DFT results

r2SCAN meta-GGA gives AgPd2Sr5 [I4/mcm, tetragonal] a mean Sr Bader volume of 25.1 Å³, a mean Pd Bader volume of 39.7 Å³ and a mean Ag Bader volume of 57.4 Å³.
r2SCAN meta-GGA gives Ru3VP2 [Pmc21, orthorhombic] a mean V Bader volume of 9.8 Å³, a mean Ru Bader volume of 14.4 Å³ and a mean P Bader volume of 12.9 Å³.
r2SCAN meta-GGA predicts that In4Pd4Sr3 [I-43m, cubic] has a mean Sr Bader volume of 21.7 Å³, a mean Pd Bader volume of 24.6 Å³ and a mean In Bader volume of 29.2 Å³.
r2SCAN meta-GGA gives La2BC2 [I4/mmm, tetragonal] a mean La Bader volume of 21.3 Å³, a mean B Bader volume of 6.3 Å³ and a mean C Bader volume of 18.9 Å³.
r2SCAN meta-GGA predicts that Co2CaSiB [I4mm, tetragonal] has a mean Ca Bader volume of 12.6 Å³, a mean Co Bader volume of 13.3 Å³, a mean Si Bader volume of 17.1 Å³ and a mean B Bader volume of 12.1 Å³.
r2SCAN meta-GGA gives Sc5TiAs6 [C2/m] a mean Sc Bader volume of 11.0 Å³, a mean Ti Bader volume of 10.8 Å³ and a mean As Bader volume of 28.8 Å³.
r2SCAN meta-GGA gives BiInCa4 [P4/mmm, tetragonal] a mean Ca Bader volume of 18.6 Å³, a mean In Bader volume of 75.9 Å³ and a mean Bi Bader volume of 70.3 Å³.
r2SCAN meta-GGA gives Al3CuSc2 [Pmm2, orthorhombic] a mean Sc Bader volume of 11.9 Å³, a mean Cu Bader volume of 23.0 Å³ and a mean Al Bader volume of 19.6 Å³.
r2SCAN meta-GGA gives L10 PtCr [P4/mmm, tetragonal] a mean Cr Bader volume of 10.1 Å³ and a mean Pt Bader volume of 18.5 Å³.
r2SCAN meta-GGA predicts that Y4Fe4Al [C2/m] has a mean Y Bader volume of 17.8 Å³, a mean Fe Bader volume of 24.8 Å³ and a mean Al Bader volume of 18.2 Å³.
r2SCAN meta-GGA predicts that YSc4Mg15 [P4/mmm] has a mean Y Bader volume of 23.0 Å³, a mean Sc Bader volume of 18.7 Å³ and a mean Mg Bader volume of 24.7 Å³.
r2SCAN meta-GGA predicts that MnMoP [Pnma, orthorhombic] has a mean Mo Bader volume of 13.7 Å³, a mean Mn Bader volume of 9.9 Å³ and a mean P Bader volume of 14.6 Å³.
r2SCAN meta-GGA gives Zn5AgSc6 [Cmmm, orthorhombic] a mean Sc Bader volume of 12.3 Å³, a mean Ag Bader volume of 27.8 Å³ and a mean Zn Bader volume of 24.7 Å³.
r2SCAN meta-GGA predicts that Ag10In3 [P63/m] has a mean Ag Bader volume of 18.2 Å³ and a mean In Bader volume of 18.4 Å³.
r2SCAN meta-GGA predicts that Al6Pt3Ca [P21/m, monoclinic] has a mean Ca Bader volume of 13.6 Å³, a mean Pt Bader volume of 37.5 Å³ and a mean Al Bader volume of 8.2 Å³.
r2SCAN meta-GGA predicts that Ca3SF3 [R-3, rhombohedral] has a mean Ca Bader volume of 13.7 Å³, a mean S Bader volume of 31.6 Å³ and a mean F Bader volume of 15.4 Å³.
r2SCAN+rVV10 gives K2Pd2Tl [R-3m] a mean K Bader volume of 48.2 Å³, a mean Pd Bader volume of 29.9 Å³ and a mean Tl Bader volume of 31.7 Å³.
r2SCAN+rVV10 gives C13H9ClFNO [Cc, monoclinic] a mean C Bader volume of 10.6 Å³, a mean H Bader volume of 6.3 Å³, a mean O Bader volume of 17.5 Å³, a mean N Bader volume of 14.0 Å³, a mean Cl Bader volume of 26.8 Å³ and a mean F Bader volume of 16.5 Å³.
r2SCAN meta-GGA predicts that Co3TiH [Pm-3m, cubic] has a mean Ti Bader volume of 8.9 Å³, a mean Co Bader volume of 11.9 Å³ and a mean H Bader volume of 2.7 Å³.
r2SCAN+rVV10 gives NpU2Tl3S6 [C2/m, monoclinic] a mean Tl Bader volume of 30.2 Å³, a mean U Bader volume of 21.1 Å³, a mean Np Bader volume of 21.2 Å³ and a mean S Bader volume of 28.3 Å³.
r2SCAN+rVV10 predicts that Ca2LaN [P4/nmm] has a mean Ca Bader volume of 31.3 Å³, a mean La Bader volume of 23.6 Å³ and a mean N Bader volume of 17.9 Å³.
r2SCAN meta-GGA predicts that AuNi3La2Sb4 [P-4m2, tetragonal] has a mean La Bader volume of 22.6 Å³, a mean Ni Bader volume of 15.6 Å³, a mean Au Bader volume of 23.0 Å³ and a mean Sb Bader volume of 24.6 Å³.
r2SCAN meta-GGA predicts that Pd5AgBi2 [I4/mmm] has a mean Pd Bader volume of 17.5 Å³, a mean Ag Bader volume of 17.0 Å³ and a mean Bi Bader volume of 20.0 Å³.
r2SCAN meta-GGA predicts that W3Mn20C6 [R-3m] has a mean W Bader volume of 16.4 Å³, a mean Mn Bader volume of 10.3 Å³ and a mean C Bader volume of 9.7 Å³.
r2SCAN meta-GGA predicts that AgBiF5 [C2/c] has a mean Ag Bader volume of 16.8 Å³, a mean Bi Bader volume of 16.9 Å³ and a mean F Bader volume of 16.6 Å³.
r2SCAN meta-GGA predicts that GaNaFr2F6 [R-3m, rhombohedral] has a mean Fr Bader volume of 36.0 Å³, a mean Na Bader volume of 8.3 Å³, a mean Ga Bader volume of 6.5 Å³ and a mean F Bader volume of 14.9 Å³.
r2SCAN meta-GGA predicts that Ir3CoK4S8 [R-3m, rhombohedral] has a mean K Bader volume of 19.5 Å³, a mean Co Bader volume of 10.3 Å³, a mean Ir Bader volume of 16.9 Å³ and a mean S Bader volume of 21.9 Å³.
r2SCAN+rVV10 gives HgAgCsS2 [Cmme, orthorhombic] a mean Cs Bader volume of 36.8 Å³, a mean Ag Bader volume of 23.2 Å³, a mean Hg Bader volume of 22.3 Å³ and a mean S Bader volume of 28.4 Å³.
r2SCAN meta-GGA gives V2O11Se2 [C2/c, monoclinic] a mean V Bader volume of 6.7 Å³, a mean Se Bader volume of 8.2 Å³ and a mean O Bader volume of 14.8 Å³.
r2SCAN meta-GGA predicts that AlZr3 [Pmmn, orthorhombic] has a mean Zr Bader volume of 20.4 Å³ and a mean Al Bader volume of 23.8 Å³.
r2SCAN+rVV10 gives BeRbBr3 [C2/m, monoclinic] a mean Rb Bader volume of 28.6 Å³, a mean Be Bader volume of 2.1 Å³ and a mean Br Bader volume of 38.9 Å³.
r2SCAN+U gives SrLaFeSnO6 [Pc] a mean Sr Bader volume of 15.7 Å³, a mean La Bader volume of 17.9 Å³, a mean Fe Bader volume of 7.5 Å³, a mean Sn Bader volume of 9.5 Å³ and a mean O Bader volume of 12.9 Å³.